RuAl(110) with 4.0 chlorine atoms per square nanometre on the terrace, etch step *RuCl3 + *Cl → RuCl4(g) (the Ru is an adatom, and takes Cl from the terrace), simulation cell with a 1.00 nm² cross-section parallel to the surface by rev-vdW-DF2//r2SCAN+rVV10 (remark: not checked against measurements; its electronic state is in doubt; r2SCAN+rVV10's magnetism here may be an artefact) => reaction energy with the adsorbed products as the final state -0.50 eV
Si(100)-(2×1), with one OH and one H on each dimer, and every OH on the same side of the row, reaction O-H* + O-Zr(C5H5)(NMe2)2* → (O)2Zr(C5H5)(NMe2)* + HNMe2 (later ligand exchange; following O-H* + ZrCp(NMe2)3 → O-Zr(C5H5)(NMe2)2* + HNMe2; the grafted Zr is bonded to one O of the surface), 1.18 nm² cell by rev-vdW-DF2//r2SCAN+rVV10 (remark: not checked against measurements; may be largely strain) => ΔE_rxn (to separated products) 0.04 eV, ΔE to the adsorbed products (before desorption) -0.52 eV, gaseous product desorption energy 0.56 eV
decomposition of the PF adsorbate to F and P adatoms on rhodium (100) by rev-vdW-DF2 (remark: not checked against measurements) => reaction energy with each species adsorbed separately 0.43 eV
the reaction Al(CH3CH(CH2)CH3)Cl* → AlCl* + CH3CH(CH2)CH3* on Al/Cu-terminated η2-CuAl(001) (axes b < c < a) by optB88-vdW//rev-vdW-DF2 (remark: this method puts whole depositions too far uphill) => reaction energy with each species adsorbed separately -0.04 eV